formula & space group & system & functional & result \\
\hline
LaScCu4 & P6/mmm & (10-10) surface, 14.6 Å film & hybrid DFT (HSE06) & WF 3.80 eV \\
Zr₅N₅O₂ & C2/m & neutral Zr monovacancy (next to 5 N and 2 O), 36-site supercell & optPBE-vdW & D(E) averaged from about 0.4 eV below to about 0.4 eV above EF 0.166 states/eV per atom \\